Task: estimate the transition-state theory on r2SCAN-D4//ωB97M-V result for the gas-phase reaction In(OiPr) → InH + Me2CO (remark: not checked against measurements; the saddle lies below the separated products).
Answer: log10 of the high-pressure-limit unimolecular rate constant k∞ in s⁻¹ at 200 °C 0.3, log10 of the high-pressure-limit unimolecular rate constant k∞ in s⁻¹ at 300 °C 2.9 and log10 of the high-pressure-limit unimolecular rate constant k∞ in s⁻¹ at 400 °C 4.4

Q: What does transition-state theory on PBE0-D3(BJ) give for the gas-phase reaction GaCl2(NMe2) → GaHCl2 + MeN=CH2 (remark: not checked against measurements)?
A: The log10 of the high-pressure-limit unimolecular rate constant k∞ in s⁻¹ at 200 °C is -6.9, the log10 of the high-pressure-limit unimolecular rate constant k∞ in s⁻¹ at 300 °C is -3.3 and the log10 of the high-pressure-limit unimolecular rate constant k∞ in s⁻¹ at 400 °C is -0.8.

Q: What does transition-state theory on PBE0-D3(BJ) give for the gas-phase reaction Hf(iPr)Cl3 → HfHCl3 + propene (remark: not checked against measurements; the saddle lies below the separated products)?
A: The log10 of the high-pressure-limit unimolecular rate constant k∞ in s⁻¹ at 200 °C is -1.6, the log10 of the high-pressure-limit unimolecular rate constant k∞ in s⁻¹ at 300 °C is 0.9 and the log10 of the high-pressure-limit unimolecular rate constant k∞ in s⁻¹ at 400 °C is 2.7.

Q: What does transition-state theory on r2SCAN-D4//PBE0-D3(BJ) give for the gas-phase reaction TiCp(NMe2)3 → TiCpH(NMe2)2 + MeN=CH2 (remark: not checked against measurements)?
A: The log10 of the high-pressure-limit unimolecular rate constant k∞ in s⁻¹ at 200 °C is -10.9, the log10 of the high-pressure-limit unimolecular rate constant k∞ in s⁻¹ at 300 °C is -6.9 and the log10 of the high-pressure-limit unimolecular rate constant k∞ in s⁻¹ at 400 °C is -4.0.

Task: estimate the transition-state theory on CCSD(T)//ωB97M-V result for the gas-phase reaction PH2(CF3) → PH + CHF3 (remark: not checked against measurements; the products need a change of spin).
Answer: log10 of the high-pressure-limit unimolecular rate constant k∞ in s⁻¹ at 200 °C -20.1, log10 of the high-pressure-limit unimolecular rate constant k∞ in s⁻¹ at 300 °C -14.2 and log10 of the high-pressure-limit unimolecular rate constant k∞ in s⁻¹ at 400 °C -10.0

Task: estimate the transition-state theory on r2SCAN-D4//PBE0-D3(BJ) result for the gas-phase reaction Ti(NEtMe)(OMe)3 → TiH(OMe)3 + MeN=CHMe (remark: not checked against measurements; the saddle lies below the separated products).
Answer: log10 of the high-pressure-limit unimolecular rate constant k∞ in s⁻¹ at 200 °C -7.1, log10 of the high-pressure-limit unimolecular rate constant k∞ in s⁻¹ at 300 °C -3.6 and log10 of the high-pressure-limit unimolecular rate constant k∞ in s⁻¹ at 400 °C -1.1

Task: estimate the transition-state theory on PBE0-D3(BJ) result for the gas-phase reaction Mo(OEt)5 → Mo(OH)(OEt)4 + C2H4 (remark: not checked against measurements).
Answer: log10 of the high-pressure-limit unimolecular rate constant k∞ in s⁻¹ at 200 °C -13.1, log10 of the high-pressure-limit unimolecular rate constant k∞ in s⁻¹ at 300 °C -8.4 and log10 of the high-pressure-limit unimolecular rate constant k∞ in s⁻¹ at 400 °C -5.2

Q: What does transition-state theory on ωB97M(2)//PBE0-D3(BJ) give for the gas-phase reaction AlH2(hmds) → AlH + SiMe3(NHSiMe3) (hmds: bis(trimethylsilyl)amido) (remark: not checked against measurements)?
A: The log10 of the high-pressure-limit unimolecular rate constant k∞ in s⁻¹ at 200 °C is -19.8, the log10 of the high-pressure-limit unimolecular rate constant k∞ in s⁻¹ at 300 °C is -13.9 and the log10 of the high-pressure-limit unimolecular rate constant k∞ in s⁻¹ at 400 °C is -9.8.